Q: What does r2SCAN on r2SCAN+rVV10 geometries give for a freestanding ZrO2 membrane with (001) faces and 6 cation layers, derived from the tetragonal P42/nmc polymorph (Miller indices refer to a 3.6 × 3.6 × 5.2 Å cell, 1×2 supercell, clean surfaces) (remark: not checked against measurements)?
A: The γ_surf (mean of both faces) is 1.38 J/m², the excess energy over the monoclinic bulk crystal (space group P21/c) is 451.6 meV per cation, the total energy of the corresponding bulk phase relative to the bulk m-phase (P21/c) is 79.8 meV per cation and the absolute difference in E_vac between the top and bottom surfaces is 0.00 eV.

Task: estimate the r2SCAN on r2SCAN+rVV10 geometries result for a freestanding HfO2 membrane with (001) faces and 7 cation layers, derived from the tetragonal P42/nmc polymorph (indices based on a 3.6 × 3.6 × 5.2 Å unit cell, bare surfaces) (remark: not checked against measurements).
Answer: γ_surf (mean of both faces) 1.49 J/m², excess energy over the monoclinic bulk crystal (space group P21/c) 484.3 meV per cation, total energy of the corresponding bulk phase relative to the bulk m-phase (P21/c) 147.5 meV per cation and absolute difference in E_vac between the top and bottom surfaces 0.01 eV

Task: estimate the one-shot HSE06 on r2SCAN+rVV10 orbitals and geometries result for a free-standing (111) film of 5 cation layers cut from non-polar orthorhombic (Pbcn) Hf0.5Zr0.5O2 (indexed on a 4.9 × 5.7 × 5.2 Å cell, Hf and Zr in alternate planes, with 2 H2O taken up on each face per 48 Å² cell) (remark: the same calculation in r2SCAN+rVV10 missed its lab check).
Answer: γ_surf (mean of both faces, relative to the crystal and free H2O at 0 K) 0.24 J/m² and energy of adsorption on the initially bare film, per H2O (negative when energetically favoured) -1.585 eV